Simulation summary

| Formula | Space group | Functional | ΔH_f [eV/atom] |
|---|---|---|---|
| BiNaS₂ | R3m | DFT-HSE06 | -0.73 |